| Compound | Symmetry | Method | Sommerfeld coefficient γ in r2SCAN [mJ/(mol K²)] |
|---|---|---|---|
| tetragonal CaPdH2 | P4/mmm | r²SCAN with the coupling to phonons | 3.23 |
| hexagonal InTaS2 | P-6m2 | r²SCAN with the coupling to phonons | 5.04 |
| Li3Hg3Nb2O4 | P-3m1 | r²SCAN with the coupling to phonons | 2.72 |
| ScZn2Ge | P4/mmm | r²SCAN with the coupling to phonons | 3.23 |
| Ti3Al | P63/mmc | r²SCAN with the coupling to phonons | 5.58 |
| hexagonal YMgRh4 | P63mc | r²SCAN with the coupling to phonons | 8.98 |
| Sc2Zr2MoTc7 | R3m | r²SCAN with the coupling to phonons | 58.58 |
| rhombohedral PdAgH | R3m | r²SCAN with the coupling to phonons | 1.75 |
| Co2AsTe2 | P63/mmc | r²SCAN with the coupling to phonons | 8.20 |
| tetragonal Pd2AgH2 | I4/mmm | r²SCAN with the coupling to phonons | 5.00 |
| hexagonal LaAuCd | P-62m | r²SCAN with the coupling to phonons | 10.20 |
| rhombohedral Zr2ReTc3 | R-3m | r²SCAN with the coupling to phonons | 48.16 |
| tetragonal TcRu2Si2 | I4mm | r²SCAN with the coupling to phonons | 8.84 |
| tetragonal TlCu2Se2 | I4/mmm | r²SCAN with the coupling to phonons | 6.55 |
| orthorhombic NaSrRh4B4 | F222 | r²SCAN with the coupling to phonons | 5.87 |
| tetragonal ThOs2Ge2 | I4/mmm | r²SCAN with the coupling to phonons | 8.24 |